Calculated properties

AgCr3O8 in C2/m | r²SCAN+U | formation energy: -1.65 eV atom⁻¹
SrCo2Ga9 in P6/mmm | r2SCAN | formation energy: -0.31 eV atom⁻¹
K2BaTa2O7 in I4/mmm | r2SCAN | formation energy: -2.99 eV atom⁻¹
YO(OH) in R3 | PBE | formation energy: -2.60 eV atom⁻¹
FeOCl-type ZrNI | r2SCAN | formation energy: -1.65 eV atom⁻¹
Zn2Ge3O8 in P4332 | r2SCAN | formation energy: -1.78 eV atom⁻¹
VSb in Cmcm | PBE | formation energy: -0.06 eV atom⁻¹
HgGeB2O6 in I2_12_12_1 | PBE | formation energy: -1.69 eV atom⁻¹